First-principles data

r²SCAN with HSE06 band edges predicts that PtTe on ZnO(10-10) (remark: this method failed its lab check) has an electron barrier of 0.66 eV and a hole barrier of 1.84 eV.
r²SCAN+rVV10 with HSE06 band edges predicts that the Co$_{2}$AlSi$_{2}$(11$\bar{2}$0)/ScN(100) contact (remark: this method failed a lab check: a barrier's change between two metals on one substrate) has an electron barrier of -0.16 eV and a hole barrier of 1.08 eV.